Calculated properties

Calculations on O diffusion along the coincidence interface of Ru(0001) with O-terminated α-quartz SiO2(0001) (matched at 13:4 surface cells, rotated by 13.9°, SiO2 strained by -0.9% and -0.9%) with DFT (PBEsol) (remark: the same calculation in r2SCAN missed its lab check; an idealized interface; some host atoms leave their sites in the lowest form; may depend on the cell's width) yield a migration barrier of the interstitial O (along [2-1-10]) of 2.20 eV and a migration barrier of the interstitial O (along [01-10]) of 2.20 eV.

Calculations on the reaction O-H* + Si(OEt)4 + H2O → O-Si(OEt)3* + EtOH + H2O (first ligand exchange) on α-cristobalite SiO2(101) with a single-silanol surface concentration of 4.9 × 10¹⁴ cm⁻² (1.63 nm² cell) with r2SCAN+rVV10 yield a highest occupied level of the slab (before the step, relative to vacuum) of -8.31 eV, a lowest unoccupied level of the slab (before the step, relative to vacuum) of -1.60 eV and a change in the cell's outward dipole (at the transition state, from the surface before the step) of 0.75 e Å.

With hybrid DFT (HSE06), we obtain for an Y–vacancy defect pair (Y_Zr–V_O) in ordered Hf0.5Zr0.5O2 (space group Pc, #7) (on the O site with 1 Hf + 2 Zr neighbours at a mean 2.11 Å, net spin 1 μB at charge 0 and 0 μB at charge -1, in a metastable form at charge -1) (remark: the pair isn't bound at some charges) a mass-weighted displacement ΔQ between the charge states (0/-1) of 2.33 amu^½ Å and a largest displacement of an atom between the charge states (0/-1) of 0.12 Å.

With r2SCAN molecular dynamics, we obtain for the recoil ejection of Al(NH3) from the surface of AlN(0001) with 3/4 ML NH2 and 1/4 ML NH3 on the Al top layer (kick along the outward normal to the group Al(NH3) as a whole, which has 3 Al-N bonds to the surface and whose Al lies 2.54 Å below the highest atom, 1.00 nm² cell at 0 K, one trajectory after a recoil of 23.66 eV, the departing fragment being the kicked atoms with any ligands that hung on them, less any that have broken away) a rise of the departing fragment (at 44.68 fs) of 3.54 Å, a rise of the departing fragment (at 52.27 fs) of 4.02 Å, a rise of the departing fragment (at 60.22 fs) of 4.52 Å, a rise of the departing fragment (at 88.57 fs) of 5.04 Å and a rise of the departing fragment (at 105.07 fs) of 5.52 Å.

Calculations on diffusion of the interstitial N along the coincidence interface of Al-terminated θ-CuAl2(001) with O-terminated α-quartz SiO2(0001) (matched at 3:5 surface cells, rotated by 15°, SiO2 strained by 3.5% and -0.4%) with DFT (PBEsol) (remark: the same calculation in r2SCAN missed its lab check; an idealized interface; some host atoms leave their sites in the lowest form) yield a segregation energy from the same defect in bulk CuAl2 (negative if bound) of -1.04 eV.

With harmonic transition-state theory on optB88-vdW//rev-vdW-DF2, we obtain for the splitting of H2* into 2 H* on RhAl(110) terminated by both Al and Rh, with Cl precoverage of 6.9 per nm² (1.01 nm² cell) (remark: the same calculation in rev-vdW-DF2 missed its lab check on clean surfaces' barriers) a log10 of the forward rate constant in s⁻¹ (200 °C) of 12.6, a log10 of the forward rate constant in s⁻¹ (300 °C) of 12.7, a log10 of the forward rate constant in s⁻¹ (400 °C) of 12.8 and a log10 of the backward rate constant in s⁻¹ (300 °C, per site at unit coverages) of 11.0.

Calculations on H_i near the Al2O3/Al0.25Ga0.75N(0001) interface (5.0 Å into the Al0.25Ga0.75N from interface 2, the N face, (000-1), of Al0.25Ga0.75N against Al2O3, bonded to 1 N at charge +1, bonded to 1 Al + 2 Ga at charge -1) with TASK (remark: one site in one model; shallow levels aren't counted) yield a stable charge with the Fermi level at the VBM of Al0.25Ga0.75N of 1 e and a stable charge with the Fermi level at the CBM of Al0.25Ga0.75N of -1 e.

With HSE06 (partly with r2SCAN force constants) + T-matrix and Boltzmann transport, we obtain for interstitial Ta in zincblende boron monophosphide (charge +1, no free-carrier scattering, 1e20 defects/cm³) (remark: the same calculation in r2SCAN missed its lab check on dopants that give free carriers; from a small supercell, whose images affect the defect strongly) a mean phonon-defect scattering rate from the force-constant change alone (1.5 THz) of 1.2 ns⁻¹, a mean phonon-defect scattering rate from the force-constant change alone (2 THz) of 4.4 ns⁻¹, a mean phonon-defect scattering rate from the force-constant change alone (3 THz) of 39 ns⁻¹, a mean phonon-defect scattering rate from the force-constant change alone (4 THz) of 190 ns⁻¹, a mean phonon-defect scattering rate from the force-constant change alone (6 THz) of 200 ns⁻¹ and a mean phonon-defect scattering rate from the force-constant change alone (8 THz) of 220 ns⁻¹.